Simulation summary

- rhombohedral LaAlO3 (#167), Ca_La-Sr_La pair: hybrid DFT (HSE06) metastable (-/2-) CTL above the VBM 0.46 eV, metastable (-/2-) CTL below the CBM 5.00 eV
- intermetallic V2NiRh5 (#139): DFT (r2SCAN) spin-wave stiffness coefficient 514 meV Å², micromagnetic exchange stiffness 1.5 pJ/m
- amorphous Ti0.9Y0.1O1.19N0.51 on SiGe3: r²SCAN with hybrid band edges (remark: a learned potential made the glass; this method failed its lab check) electron tunneling barrier 0.53 eV
- Hf(CN2)2 (#60), 300 K: DFT (r2SCAN) percentage contribution of four-phonon processes to the scattering of heat-carrying phonons 7, wave-like tunneling share of κL in percent 13